First-principles data

We ran rev-vdW-DF2 on Rh(CH2CHCH2)3 adsorbed on Rh(111) precovered with 10.2 O per nm² (1.57 nm² cell) (remark: this method missed its lab check on clean surfaces; an adsorbed state may be short-lived; it may split as it lands; it binds differently on the clean surface) and found that its adsorption energy penalty vs. the clean surface (positive = weaker binding) is 0.41 eV.